Calculated properties

crystal	symmetry	case	functional	remark	formation energy for E_F in the middle of the band gap [eV]
hexagonal diamond Si	P6_3/mmc	substitutional aluminum (Al_{Si}), in the growth limit that most favours this defect	r2SCAN with HSE06 band edges	-	0.61
Ag3NbSe2S2	Cmm2	selenium antisite on the sulfur site (Se_{S}), in the growth limit that most favours this defect	r2SCAN+rVV10 with HSE06 band edges	Its formation energy is below zero at every Fermi level, so either the crystal takes up this defect in bulk, or a competing phase that would limit it isn't listed	-0.12
CsCuS4	P2_12_12_1	vacancy on the sulfur sublattice (V_{S}), Wyckoff 4a (0.18, 0.9, 0.1), at the chemical potential limit that most favors the defect	r2SCAN+rVV10 with HSE06 band edges	further charges may be stable	0.81
Bi2Se2S	R3m	Bi vacancy, site 3a at 0 0 0.2, in the growth that favours it most	r2SCAN+rVV10 with HSE06 band edges	-	1.06